First-principles data

According to r2SCAN, Fe2Ni (Cmcm) has a DOS at the Fermi level of 0.41 per eV per atom.

According to r2SCAN+rVV10, C22H14Cl2O (Pc) has a mean Bader atomic volume of carbon of 10.5 Å^3, a mean Bader atomic volume of hydrogen of 6.6 Å^3, a mean Bader atomic volume of oxygen of 15.2 Å^3 and a mean Bader atomic volume of chlorine of 30.8 Å^3.